First-principles data

monoclinic CuCd3O4 (space group C2/m) by r2SCAN+U => volume per atom 12.4 A^3/atom